Simulation summary

[r2SCAN meta-GGA] C₂Ga₂Ta₃ in P6₃/mmc, No. 194: net magnetic moment μ = 0.00 μ_B/atom
[r2SCAN+rVV10] Na2Sc3Cu4Sn4 in R-3m: net magnetic moment μ = 0.00 μ_B/atom
[r2SCAN+rVV10] Sb(N3)3 in P-1: net magnetic moment μ = 0.00 μ_B/atom
[r2SCAN+rVV10] GdO₄Rb₂Sc in Pnnm, No. 58: net magnetic moment μ = 0.00 μ_B/atom
[r2SCAN meta-GGA] C₂Re₂W in P6₃/mmc, No. 194: net magnetic moment μ = 0.00 μ_B/atom
[r2SCAN meta-GGA] LiB4 in I41/amd: net magnetic moment μ = 0.00 μ_B/atom
[r2SCAN meta-GGA] Zr9Ga2C6 in P2/m: net magnetic moment μ = 0.00 μ_B/atom
[r2SCAN meta-GGA] N₂₇NbTaV₂₅ in P6̄m2, No. 187: net magnetic moment μ = 0.00 μ_B/atom
[r2SCAN meta-GGA] PtCu2 in P2/m: net magnetic moment μ = 0.00 μ_B/atom
[r2SCAN+rVV10] MoS₂Se₂W in Pmma, No. 51: net magnetic moment μ = 0.00 μ_B/atom
[r2SCAN meta-GGA] Pd₅Ti₂ in C2/c, No. 15: net magnetic moment μ = 0.00 μ_B/atom
[r2SCAN meta-GGA] NaLaTa2O7 in Imma: net magnetic moment μ = 0.00 μ_B/atom